Computed values

Compound, Symmetry, System, Functional, Remark, Result
Ga/Ta-substituted BaTiO3 in the perovskite structure (1 Ti-site Ga and 1 Ti-site Ta per 8 f.u.), -, "lowest arrangement found, stress-free, space group Cm", DD-PBE0 on r2SCAN+rVV10 geometries, not checked against measurements, computed VBM–CBM gap 3.61 eV
amorphous Ta2O5 bearing 4.7 OH groups per square nanometer, -, "Cl atom (bonded to Ta of the surface) of reacted SiH2Cl2 (split into ClH2Si (on O) and Cl (on Ta)), coverage 0.79 per nm²", r2SCAN ΔSCF on r2SCAN+rVV10 geometries, "its lab check passed, but had no case like this; one small patch, and a learned potential made the glass; the surface is metastable, as it has a lower form; other products may be lower", binding energy Eb of the chlorine 2p3/2 level with respect to the vacuum level of the surface without adsorbates (calibrated to one measured line) 202.59 eV
RhH(PF3)4 adsorbed on Rh(111) already carrying 1.9 PF3 adsorbates per square nanometre, -, 1.57 nm² cell, rev-vdW-DF2, -, d_min(Rh_ads-Rh_surf) 2.85 angstrom; nearest surface Rh distance from adsorbate P 2.25 angstrom; nearest surface Rh distance from adsorbate F 2.37 angstrom; nearest surface Rh distance from adsorbate H 1.78 angstrom; longest intra-adsorbate Rh-P bond length 2.45 angstrom; longest intra-adsorbate F-P bond length 1.68 angstrom
MgO, Fm-3m, "Ga on Mg's site next to Ti on Mg's site, in its lowest form at each charge", HSE06 hybrid DFT, the pair may not be bound; not checked against measurements, "relaxation volume of the defect with charge +2, electron chemical potential at the VBM 3.0 Å^3; relaxation volume of the defect with charge +2, electron chemical potential at the CBM 23.7 Å^3"
"4H-SiC(0001), with one OH on each top Si atom", -, "band of the Si-O stretch of OH bonded to Si (the higher in wavenumber of 2 such; one mode per cell) at the reacting site after the step O-H* + Hf(NMe2)4 → O-Hf(NMe2)3* + HNMe2, 1.0 nm² cell", r2SCAN+rVV10, not checked against measurements; an idealized termination; the product may have lower forms, infrared band strength per cell for out-of-plane polarisation 12 km/mol
amorphous In-Ga oxide (In:Ga = 1:1), -, "O atom (neighbours Ga at 1.83 Å (which has 4 O), Ga at 1.86 Å (5 O), Ga at 2.05 Å (5 O); H at 2.28 Å; 2.28 Å from the defect) at interstitial H (charge -1; as H on metal; nearest metals Ga at 1.5 Å, Ga at 1.7 Å, Ga at 2.9 Å, In at 3.0 Å and In at 3.3 Å)", HSE06 on r2SCAN geometries, such values missed their lab check; a learned potential made the glass; usually not the lowest form at this charge, C_Q(¹⁷O) 6.03 MHz; electric field gradient asymmetry parameter 0.49
low-cristobalite SiO2 (101) facet terminated by single silanols at 4.9/nm², -, "C atom (in C3H9O2Si; bonded to 3 H and O; one of 2 alike) of the adsorbed product of the step O-H* + SiMe(OMe)3 → O-SiMe(OMe)2* + MeOH, coverage 0.61 per nm²", r2SCAN ΔSCF on r2SCAN+rVV10 geometries, not checked against measurements; the product may have lower forms, core-level C 1s binding-energy shift (relative to C bonded to 3 H and O in gaseous SiMe(OMe)3) 0.19 eV; initial-state part of the C 1s shift (relative to C bonded to 3 H and O in gaseous SiMe(OMe)3) 0.86 eV; final-state (screening) part of the C 1s shift (relative to C bonded to 3 H and O in gaseous SiMe(OMe)3) -0.67 eV
reaction Ir(EtCp)(cod)* → Ir(EtCp)* + cod* on Ir(111) precovered with 0.6 (EtCp) per nm², -, "1.61 nm² cell, cod: 1,5-cyclooctadiene", harmonic transition-state theory on r2SCAN+rVV10//rev-vdW-DF2, "the same calculation in rev-vdW-DF2 missed its lab check on clean surfaces' barriers; a lower path, on which other bonds change too, may exist; DFT didn't follow the whole path; may be too fast, as any rise to the separated fragments isn't counted", "log10 kf(200 °C) in s⁻¹ -7.1; log10 kf(300 °C) in s⁻¹ -3.4; log10 kf(400 °C) in s⁻¹ -0.9; log10 of the reactive sticking coefficient at 300 °C, neglecting site blocking by the layer -7.5"